DFT results

## monoclinic In<sub>2</sub>AlGaP<sub>2</sub>As<sub>2</sub> in C2
PET-OMat-S (machine-learned potential) results
excess enthalpy over a mechanical mixture of I212121 InGaPAs and I212121 InAlPAs: 0.756 meV/atom